Compound & Symmetry & Case & Method & Remark & Result \\
\hline
Ni$_5$GaSe$_8$ & No. 119 & - & r2SCAN meta-GGA & - & density of states within about 0.4 eV of the Fermi level 0.609 states/eV per atom \\
(0001) BaPb$_3$ surface & No. 166 & 22.9 Å thick & DFT (PBEsol) & - & surface energy 0.45 J/m² \\
(11-20) ZrTa$_3$Al$_2$C$_2$ surface & No. 156 & 4.7 Å thick & r2SCAN meta-GGA & - & mean distance to the nearest neighbour 2.270 Å; distance between the film's outermost nuclei 3.403 Å; shortest distance between two atoms 2.031 Å \\
thortveitite-type Ca$_2$As$_2$O$_7$ & - & Sn$_\text{As}$ center, substituted fraction x = 1/6 & PBEsol+D3(BJ) & doubtful: it includes the strain energy of another functional's geometry & substitution energy 2.08 eV \\
(110) CsCl-type GdAl surface & - & 7.6 Å thick & DFT (PBEsol) & - & density of states within about 0.2 eV of the Fermi level 1.139 states/eV per atom; spin polarisation near the Fermi level -8.97 %; largest spin moment on one atom 6.917 μB \\
ZrTa$_2$ & No. 227 & neutral V$_\text{Ta}$ center, 24-atom supercell, Ta-rich conditions & r2SCAN meta-GGA & - & defect formation energy 1.42 eV \\
BaBi2O4 & R-3m & sheet, 3 layers & HISS & - & electron affinity 1.71 eV \\
FePd2Pt2 & Cm & - & r2SCAN meta-GGA & - & bulk modulus 213 GPa \\
AgAuCl$_4$ & - & neutral Cl$_\text{Au}$ center in a sheet, supercell size: 36 atoms & r²SCAN+D3(BJ)-ATM & - & electron affinity 5.73 eV \\
WMo$_2$O$_8$ & - & neutral V$_\text{Mo}$ center in a sheet, pure-element reservoirs, 33-atom supercell & DFT (PBEsol) & doubtful: a missing or small moment may come from starting with too little spin, or none & defect formation energy 8.62 eV \\
MoPt$_5$ & No. 189 & - & PET-OMat-S (machine-learned potential) & - & bulk modulus 252 GPa \\
HfNbCSn & No. 186 & - & DFT (PBEsol) & - & calculated band gap 0.00 eV \\
(010) In$_4$GaAs$_2$Sb$_3$ surface & No. 44 & 8.9 Å thick & HISS & - & electron affinity 4.06 eV \\
(311) CrRh$_3$ surface & No. 221 & 4.5 Å thick & r2SCAN meta-GGA & doubtful & work function 4.88 eV \\
Pb$_2$Sn$_2$SeTe$_2$S & No. 6 & - & sX-LDA & doubtful: it includes the strain energy of another functional's geometry & energy of mixing from Pb2Sn2SeTe3 and Pb2Sn2SeS3 in the R3m structure 16.02 meV/atom \\
YScCr2O8 & I-4m2 & - & DFT-LDA & - & density of states within about 0.4 eV of the Fermi level 0.422 states/eV per atom; spin polarisation near the Fermi level 81.12 %; largest spin moment on one atom 0.821 μB \\